With r2SCAN with semicore states, we obtain for an O atom (bonded to 1 In and 3 Ga at 1.95 to 2.30 Å) in amorphous InGaZnO_x (In/Ga/Zn molar ratio 1/4/1) (sample 5, generated by quenching, no defect introduced) (remark: such values missed their lab check; a learned potential made the glass) a ¹⁷O C_Q of 2.14 MHz.
Calculations on the gas-phase insertion pathway from IrH(PF$_3$)$_4$ + SiH$_2$ to Ir(SiH$_3$)(PF$_3$)$_4$ with ωB97M-V//ωB97X-D3(BJ) (remark: this method missed its lab check on transition metals' reaction enthalpies) yield a 298 K reaction enthalpy of -260.4 kJ mol⁻¹, a reaction free energy ΔG at 100 °C and 1 bar of -191.6 kJ mol⁻¹, a reaction free energy ΔG at 200 °C and 1 bar of -173.2 kJ mol⁻¹, a reaction free energy ΔG at 300 °C and 1 bar of -154.8 kJ mol⁻¹ and a reaction free energy ΔG at 400 °C and 1 bar of -136.6 kJ mol⁻¹.
Calculations on the band of the antisymmetric deformation of CH3 bonded to Al and Mo (the lower in wavenumber of 2 such; one mode per cell) at the reacting site after the step AlHMe2 → AlMe2* + H* on uncovered (110) face of molybdenum (in-plane cell area of 1.1 nm²) with GGA-PBEsol (remark: such values missed their lab check in r2SCAN+rVV10; the product may have lower forms) yield a harmonic vibrational wavenumber ν̃ of 1228 1/cm.
With B3LYP-D4/C-PCM, we obtain for the transition state in the aqueous cleavage of the Ge-Ge bond of GeH3-GeH3 (a cluster model of germanium) by HF with H3O⁺ (3 further explicit waters, etchant at 1 mol/L, its parts already together, direct path with no adduct; at this point: Ge-F forms, Ge-Ge breaks and 3 H transfers) a Ge-Ge bond distance (bond to the leaving group) of 3.249 Å, an abs(ν$_{imag}$) of 93 1/cm, a forming Ge–F bond distance of 1.872 Å and a ∠(forming bond, bond to LG) of 168 °.
With r2SCAN ΔSCF, we obtain for a Ta atom (bonded to 1 O at 2.08 Å, 5 N at 2.13 to 2.36 Å and 1 F at 2.18 Å; bonded to the added F; in the electrode's outer plane) at interstitial F (2.0 Å into the amorphous Al2O3 from the electrode's outer plane) in a stack of TaN(001)/a-Al$_2$O$_3$/TaN(001) MIM structure with 4.8 added oxygen atoms per nm² (remark: atoms' shifts narrowly missed their lab check; one small model of the interface; the stack has a lower, rebuilt form) a Ta 4f core-level shift relative to the same atom in the defect-free structure of 0.12 eV.
With ωB97M-V/SMD//B3LYP-D4 with no outer waters, we obtain for the aqueous conversion of [Ca(HSO4)(H2O)7]⁺ (square antiprismatic, singlet, ligand bound by 1 sulfuryl O, protonated at sulfuryl O) to [Ca(HSO4)(H2O)5]⁺ (pentagonal bipyramidal, singlet, ligand bound by 2 sulfuryl O, protonated at sulfuryl O) (balanced by liquid water; ligand, in any protonation state: sulfate) (remark: not checked against measurements) a standard free energy change ΔG° at 25 °C of 3.4 kJ mol⁻¹.
Calculations on the Y$_\text{Al}$–Y$_\text{Al}$ complex in corundum (Al$_2$O$_3$) (charge -1, spin 1/2, about C1 symmetry, nucleus: O with 3 Al at 1.81 to 2.04 Å and 1 Y at 2.26 Å, 3.09 Å from the atom with the most spin) with HSE yield an atomic p spin population ρ$_p$ (PAW sphere) of 0.013 electrons.
Calculations on a gain peak (mostly the symmetric C-H stretch of CH3 bonded to C) in the infrared difference spectrum (after less before, reacting groups only, field normal to the surface, 20 cm-1 line width) of the step Ru(dmbd)(CO)3 → Ru(dmbd)(CO)2* + CO* (dmbd = 2,3-dimethylbutadiene) on uncovered (111) face of aluminum (in-plane cell area of 1.1 nm²) with r2SCAN+rVV10 (remark: not checked against measurements; the product may have lower forms) yield an IR intensity gain per cell, expressed as a single line of equal peak height of 6.3 km/mol.
Calculations on P substituting for C at the C core of a 30° Shockley partial in SiC (space group F-43m, cubic) (Burgers vector 1/6⟨112⟩, line along ⟨110⟩, glide plane (111), core structure: glide set, with its core atoms paired along the line, one defect per 12.3 Å of line) with HSE06 on r2SCAN geometries (remark: not checked against measurements) yield a thermodynamically stable defect charge state at the core, midgap Fermi level of 1 e and a thermodynamically stable defect charge state in bulk, midgap Fermi level of 1 e.
Calculations on N$_2$ adsorbate on Al/Cu-terminated η2-CuAl(001) slab (axes b < c < a) with rev-vdW-DF2 (remark: this method missed its lab check on binding energies) yield a harmonic Gibbs free energy of adsorption at 10 Pa and 200 °C of 0.83 eV, a harmonic Gibbs free energy of adsorption at 10 Pa and 300 °C of 1.04 eV and a harmonic Gibbs free energy of adsorption at 10 Pa and 400 °C of 1.24 eV.
With rev-vdW-DF2, we obtain for Sr/1H-NbS$_2$ free-standing monolayer with one S2 double vacancy, both S atoms of a column removed (one Sr atom) (adatom binding site, substrate supercell of 46 atoms) a work function of the atom-bearing side of 4.84 eV.
With rev-vdW-DF2, we obtain for the reaction Cu(P(CH3)3)(acac)* → Cu(CH3C(O)CHC(CH2)O)(P(CH3)3)* + H* on Cu(111) (acac: acetylacetonate) a length of the breaking C-H bond in the transition state of 1.66 Å, an absolute value of the transition-state imaginary frequency, frozen slab of 1006 1/cm, a net charge on the adsorbate at the saddle point (Bader partitioning) of -0.33 e and a change in forward activation energy on including zero-point energy of -0.18 eV.